First-principles data

| Crystal | Case | Theory | Remark | C_Q(¹⁷O) [MHz] | Quadrupolar asymmetry parameter ηQ |
|---|---|---|---|---|---|
| InGaZnO4 (amorphous) | O atom (bonded to 2 In and 1 Ga; 3.74 Å from the defect) at interstitial H (charge -1; as H on metal; nearest metals Ga at 1.6 Å, In at 2.1 Å, In at 2.7 Å, Zn at 3.3 Å and In at 3.4 Å) | r²SCAN | such values missed their lab check; a learned potential made the glass; usually not the lowest form at this charge | 5.64 | 0.73 |